{"compound": "BaSr2F6", "space_group": "I4/mmm", "system": "temperature: 300 K", "method": "DFT-r2SCAN", "frequency at 50% cumulative lattice thermal conductivity [cm^-1]": 57, "frequency at 90% cumulative lattice thermal conductivity [cm^-1]": 202}
{"compound": "Y2CuGe4O12", "space_group": "P-1", "method": "DFT-r2SCAN", "one-dimensional rms displacement of Y atoms at 0 K [angstrom]": 0.036, "one-dimensional rms displacement of Cu atoms at 0 K [angstrom]": 0.043, "one-dimensional rms displacement of Ge atoms at 0 K [angstrom]": 0.036, "one-dimensional rms displacement of O atoms at 0 K [angstrom]": 0.060}
{"compound": "tungstia", "space_group": "Im-3", "system": "valence-band holes", "method": "r2SCAN + SOC", "remark": "The undoped crystal's own electrons and holes change the coefficient by 10 μV/K or more up to 10¹⁹ per cm³ at 900 K, and the second set's often at heavier doping and lower temperature too. Those values, of which some even have their sign reversed, hang on the gap, and on giving electrons and holes the same relaxation time. r2SCAN usually makes a gap too narrow. HSE06 gives these bands a gap of 1.89 eV", "S (900 K, doping 1e+18 cm⁻³) [uV/K]": -236, "S (900 K, doping 1e+19 cm⁻³) [uV/K]": 654, "S (900 K, doping 1e+20 cm⁻³) [uV/K]": 506, "S (900 K, doping 1e+21 cm⁻³) [uV/K]": 308}
{"compound": "AuI", "space_group": "P42/ncm", "method": "r2SCAN+rVV10 and r2SCAN", "centre of the most intense infrared absorption band [cm^-1]": 194, "infrared intensity IIR of the strongest IR-active phonon [km/mol]": 8.73, "total IR intensity [km/mol]": 24.2, "highest polar LO phonon frequency [cm^-1]": 197}
{"compound": "Cu2MgF6", "space_group": "Pnnm", "system": "temperature: 300 K", "method": "DFT-r2SCAN", "phonon frequency at 50% of cumulative κ_lat (grain size 100 nm) [cm^-1]": 70, "phonon frequency at 90% of cumulative κ_lat (grain size 100 nm) [cm^-1]": 205}
{"compound": "MgMo2O2(PO4)2", "space_group": "P-1", "method": "r2SCAN+U", "gravimetric heat capacity at constant volume (298 K) [J g⁻¹ K⁻¹]": 0.568}
{"compound": "NbS4", "space_group": "C2/c", "method": "r2SCAN+rVV10", "average second-order on-site IFC of Nb atoms [N/m]": 377, "average second-order on-site IFC of S atoms [N/m]": 178}
{"compound": "2H-moly disulfide", "space_group": "P6_3/mmc", "method": "r2SCAN+rVV10", "compressive thermal stress along a per unit temperature rise in a fixed cell at 300 K [MPa/K]": 1.9, "thermal pressure coefficient along the b axis at 300 K [MPa/K]": 1.9, "temperature derivative of thermal pressure in the c direction at 300 K [MPa/K]": 0.58}